Calculated properties

Substitutional Ta on the Al site (Ta(Al)) in cubic AlP (charge state +2, free-carrier scattering neglected, defect concentration 1 × 10²⁰ cm⁻³) was studied in r2SCAN + T-matrix and Boltzmann transport (remark: this method missed its lab check on dopants that give free carriers; the defect's scattering is probably a little low), where its 200 K lattice thermal conductivity equals 41.8 W/m-K, its 400 K lattice thermal conductivity equals 27.2 W/m-K and its 600 K lattice thermal conductivity equals 20.6 W/m-K. Within HSE06 (partly with r2SCAN force constants) + T-matrix and Boltzmann transport, substitutional C on the O site (C(O)) in tetragonal rutile SnO2 (orientation-averaged, 1E20 defects/cm3, defect charge -1 e, 1 unpaired e⁻, free-carrier scattering not included) (remark: the same calculation in r2SCAN missed its lab check on dopants that give free carriers; the defect's scattering is probably a little low; leaves out scattering by the defect's spin or reorientation) is found to have a 200 K lattice thermal conductivity of 70.0 W/m-K, a 400 K lattice thermal conductivity of 31.3 W/m-K and a 600 K lattice thermal conductivity of 20.1 W/m-K. Substitutional Co on the Ge site (Co(Ge)) in zinc-blende GeSi (ordered model, charge q = 0, spin moment 1 μ_B per defect, n_def = 1×10²⁰ cm⁻³) was studied in PBEsol (partly with r2SCAN force constants) + T-matrix and Boltzmann transport (remark: the same calculation in r2SCAN missed its lab check; leaves out scattering by the defect's spin or reorientation; rough, as its electronic state depends on the k-points; the real, disordered material conducts heat much less well), where its 200 K lattice thermal conductivity equals 41.7 W/m-K, its 400 K lattice thermal conductivity equals 26.2 W/m-K and its 600 K lattice thermal conductivity equals 20.0 W/m-K. Within r2SCAN + T-matrix and Boltzmann transport, substitutional Mn on the Zn site (Mn(Zn)) in GaInZnO4 in R3m (ordered cell, q = +1, 4 unpaired spins, no phonon-electron scattering, n_def = 1e20 cm⁻³, isotropic average) (remark: this method missed its lab check on dopants that give free carriers; the defect's scattering is probably a little low; leaves out scattering by the defect's spin or reorientation; the real, disordered material conducts heat much less well) is found to have a 200 K lattice thermal conductivity of 36.4 W/m-K, a 400 K lattice thermal conductivity of 15.6 W/m-K and a 600 K lattice thermal conductivity of 9.93 W/m-K. Within r2SCAN + T-matrix and Boltzmann transport, interstitial Si (Si(i)) in ZB GaAs (defect conc. 1E20/cm³, charge 0) (remark: this method missed its lab check; its structure depends on the supercell's size) is found to have a 200 K lattice thermal conductivity of 19.4 W/m-K, a 400 K lattice thermal conductivity of 12.6 W/m-K and a 600 K lattice thermal conductivity of 9.44 W/m-K. Substitutional Ge on the Te site (Ge(Te)) in zinc-blende ZnTe (charge state -2, free-carrier scattering neglected, defect concentration 1 × 10²⁰ cm⁻³) was studied in PBEsol (partly with r2SCAN force constants) + T-matrix and Boltzmann transport (remark: the same calculation in r2SCAN missed its lab check on dopants that give free carriers; the defect's scattering is probably a little low; the change in the bonds probably reaches beyond the atoms calculated), where its 200 K lattice thermal conductivity equals 24.9 W/m-K, its 400 K lattice thermal conductivity equals 12.3 W/m-K and its 600 K lattice thermal conductivity equals 7.60 W/m-K.